Calculated properties

HSE06 ΔSCF on r2SCAN geometries gives amorphous indium gallium zinc oxide with an atomic ratio of In:Ga:Zn = 2:3:1 (defect-free) (remark: such values missed their lab check; a learned potential made the glass) a change in the mean binding-energy difference O 1s less In 3d (relative to crystalline In2O3, highest of 8 quenched samples) of 0.28 eV, a scatter (1σ) of the change in the mean binding-energy difference O 1s less In 3d (over 8 quenched samples) of 0.09 eV, a change in the mean binding-energy difference O 1s less Zn 2p (relative to crystalline ZnO, mean over 8 quenched samples) of -0.23 eV, a change in the mean binding-energy difference O 1s less Zn 2p (relative to crystalline ZnO, lowest of 8 quenched samples) of -0.44 eV, a change in the mean binding-energy difference O 1s less Zn 2p (relative to crystalline ZnO, highest of 8 quenched samples) of -0.06 eV and a scatter (1σ) of the change in the mean binding-energy difference O 1s less Zn 2p (over 8 quenched samples) of 0.13 eV.